Zr2TiCu (P4/mmm), +2% biaxial strain in the (100) plane by HSE06 → density of states within about 0.2 eV of the Fermi energy 0.556 states/eV per atom, mean Fermi speed 3.345 10⁵ m/s, strain energy 8.000 meV per atom, mean biaxial stress (tension positive) 3.563 GPa
Zn3Au4Sn (Im-3m, cubic) by OFR2 → density of states within about 0.2 eV of the Fermi energy 0.295 states/eV per atom
CdGeN2 (R3m) by vdW-DF2 → density of states within about 0.2 eV of the Fermi energy 0.206 states/eV per atom, mean Fermi speed 1.702 10⁵ m/s
VPd2Au (P4/mmm, tetragonal), -1.5% strain applied along the [100] axis by rSCAN → density of states within about 0.2 eV of the Fermi energy 0.832 states/eV per atom, mean Fermi speed 4.350 10⁵ m/s
VWPt2 (Cmmm) by TPSS → density of states within about 0.2 eV of the Fermi energy 0.838 states/eV per atom, mean Fermi speed 3.736 10⁵ m/s
ZrCo3B (Pm-3m, cubic) by r²SCAN+SOC (remark: doubtful: the average over energy may be far from the value at the Fermi level itself, and can even change the other way) → density of states within about 0.2 eV of the Fermi energy 0.314 states/eV per atom
Rh2CoAl3 (P-3m1, trigonal) by r2SCAN → density of states within about 0.2 eV of the Fermi energy 0.314 states/eV per atom, ħω_p (directional average) 4.474 eV, ab-plane unscreened plasma frequency 4.472 eV, intraband plasma frequency ω_p (E ∥ c) 4.479 eV, direction-averaged resistivity scaling figure of merit (ρ_0λ) 18.22 10⁻¹⁶ Ω m², product of resistivity and electron mean free path in the ab plane 18.24 10⁻¹⁶ Ω m²
Cd3IrAu2 (P4/mmm, tetragonal) by rMS-RPBEl (remark: doubtful: it relaxed to a cell whose proportions differ from the given one's by over 8%) → density of states within about 0.2 eV of the Fermi energy 0.423 states/eV per atom
Hf2WIn (P4/mmm, tetragonal) by optB86b-vdW → density of states within about 0.2 eV of the Fermi energy 0.523 states/eV per atom, mean Fermi speed 4.599 10⁵ m/s
Au3Zn (Cmmm, orthorhombic) by r2SCAN → density of states within about 0.2 eV of the Fermi energy 0.286 states/eV per atom, mean Fermi speed 9.790 10⁵ m/s, ħω_p (directional average) 7.749 eV, direction-averaged resistivity scaling figure of merit (ρ_0λ) 9.888 10⁻¹⁶ Ω m²
ScGeSe3 (Cmc21, orthorhombic), +1% biaxial strain in (010), no Poisson relaxation by HSE06 → density of states within about 0.2 eV of the Fermi energy 0.193 states/eV per atom
Zr2Zn (I4/mmm, tetragonal) by HSE06 → density of states within about 0.2 eV of the Fermi energy 0.663 states/eV per atom, mean Fermi speed 4.214 10⁵ m/s
VFeF6 (R-3, rhombohedral), -2% biaxial strain parallel to (0001) by PBEsol+SOC → density of states within about 0.2 eV of the Fermi energy 0.652 states/eV per atom, maximum local spin moment 3.876 Bohr magnetons, maximum absolute local orbital moment 0.069 Bohr magnetons
Ti3Cr2 (R-3m, rhombohedral), same cell size and shape as Ti3Mo2 by LAK → density of states within about 0.2 eV of the Fermi energy 0.707 states/eV per atom
HfZrMoRh (P4mm) by vdW-DF3-opt1 → density of states within about 0.2 eV of the Fermi energy 0.847 states/eV per atom, mean Fermi speed 3.320 10⁵ m/s
Ti4CoPd (P4/mmm, tetragonal) by OFR2 → density of states within about 0.2 eV of the Fermi energy 0.692 states/eV per atom, spin polarization around the Fermi energy 7.02 %, maximum local spin moment 0.820 Bohr magnetons
SrNi2Al3 (P6/mmm, hexagonal) by r2SCAN → density of states within about 0.2 eV of the Fermi energy 0.775 states/eV per atom
BaPd2Al3 (P6/mmm, hexagonal), same cell size and shape as BaCu2Al3 by SCAN → density of states within about 0.2 eV of the Fermi energy 0.656 states/eV per atom
ordered Ga0.25In0.75As (P-3m1, trigonal), under +4.5% shear between [1-100] and [0001] by PBEsol (remark: doubtful) → density of states within about 0.2 eV of the Fermi energy 0.421 states/eV per atom
Hf2RhNiCu2Al2 (P-4m2, tetragonal) by SG4 → density of states within about 0.2 eV of the Fermi energy 0.560 states/eV per atom
ScNbW4 (F-43m, cubic), same cell size and shape as ScZrW4 by PBEsol → density of states within about 0.2 eV of the Fermi energy 0.402 states/eV per atom, ħω_p (directional average) 4.343 eV, direction-averaged resistivity scaling figure of merit (ρ_0λ) 17.03 10⁻¹⁶ Ω m²
TiIrAgCu (F-43m) by HSE12s → density of states within about 0.2 eV of the Fermi energy 0.535 states/eV per atom, mean Fermi speed 4.979 10⁵ m/s
SnCu (P6/mmm, hexagonal) by PBEsol → density of states within about 0.2 eV of the Fermi energy 0.395 states/eV per atom, ħω_p (directional average) 6.314 eV, ab-plane unscreened plasma frequency 6.389 eV, intraband plasma frequency ω_p (E ∥ c) 6.162 eV, direction-averaged resistivity scaling figure of merit (ρ_0λ) 11.62 10⁻¹⁶ Ω m², product of resistivity and electron mean free path in the ab plane 11.43 10⁻¹⁶ Ω m²
Cu3Al (P63/mmc, hexagonal) by r2SCAN → density of states within about 0.2 eV of the Fermi energy 0.291 states/eV per atom
CaYZn4 (F-43m) by N12 → density of states within about 0.2 eV of the Fermi energy 0.448 states/eV per atom
MoSi (P4/nmm, tetragonal), same cell size and shape as MoAl by LDA → density of states within about 0.2 eV of the Fermi energy 0.338 states/eV per atom, mean Fermi speed 3.861 10⁵ m/s
MgSc2Ta (Cmmm, orthorhombic) by r2SCAN → density of states within about 0.2 eV of the Fermi energy 1.039 states/eV per atom, mean Fermi speed 2.636 10⁵ m/s, ħω_p (directional average) 3.645 eV, direction-averaged resistivity scaling figure of merit (ρ_0λ) 13.37 10⁻¹⁶ Ω m²
Ti4ZnCoN2 (Amm2, orthorhombic) by LDA → density of states within about 0.2 eV of the Fermi energy 0.616 states/eV per atom
PtAu3 (P-6m2, hexagonal) by HSE06 → density of states within about 0.2 eV of the Fermi energy 0.306 states/eV per atom, mean Fermi speed 10.80 10⁵ m/s
LaMgNi2Ga2 (P-3m1, trigonal), external pressure of 3 GPa by HSE06 → density of states within about 0.2 eV of the Fermi energy 0.448 states/eV per atom
Ti3RuPd4 (P4/mmm, tetragonal) by LDA (VWN) → density of states within about 0.2 eV of the Fermi energy 0.573 states/eV per atom
NiAg2Cu3 (P2/m, monoclinic) by HSE06 → density of states within about 0.2 eV of the Fermi energy 0.271 states/eV per atom